At the DFT-r2SCAN level, double perovskite Ba2MnWO6 (Fm-3m) shows a heat of formation of -2.79 eV/atom.
According to r2SCAN+rVV10, the CsIOF4 (101) surface (Pnma) has a specific surface energy of 0.20 J m⁻².
At the r2SCAN+rVV10 level, the CuZn2GaTe4 (110) surface (I-42m) shows a specific surface energy of 0.47 J m⁻².
At the DFT-r2SCAN level, RbBaMn4As4 (P4/mmm) shows a bulk modulus B0 of 35 GPa.
According to DFT-r2SCAN, the Sc5SiTe5 (20-1) surface (C2/m) has a specific surface energy of 0.51 J m⁻².
At the DFT-r2SCAN level, ordered Ge0.25Si0.75O2 (P3_221) shows a ρ_calc of 3.07 g/cc, an energy relative to the most stable decomposition products of 22 meV/atom and a cohesion energy of 6.08 eV/atom.
According to PBE0, Sr4CaO5 (R-3m) has a cell volume per atom of 16.4 Å^3/atom.
According to r2SCAN+rVV10, Rb2CdO2 (Pbcn) has a cell volume per atom of 20.7 Å^3/atom.
At the r2SCAN+rVV10 level, Ga3S (R-3m) shows a bulk modulus B0 of 66 GPa.
At the r2SCANh level, βII-Li2FeSiO4 shows a largest atomic magnetic moment of 3.31 μ_B, a μ_0M_s of 0.00 T and an energy of the lowest non-ferromagnetic order relative to the ferromagnetic state of -6 meV per magnetic atom.
At the DFT-r2SCAN level, the Pr3Pd4Ge4 (107) surface (Immm) shows a specific surface energy of 1.08 J m⁻².
At the DFT-r2SCAN level, MnCo2Ga3 (P4/mmm) shows a bulk modulus B0 of 129 GPa.